Compound  Symmetry  Case  Method  Result
FeCo4Pd3  Pm  -  DFT-r2SCAN  net magnetic moment 1.4 μB per atom
Cs2SnBr2Cl4  I4/mmm  Se substituting for Br, 1 in 8  WC  calculated widest gap near the Fermi level 0.879 eV; calculated gap between filled and empty levels 0.000 eV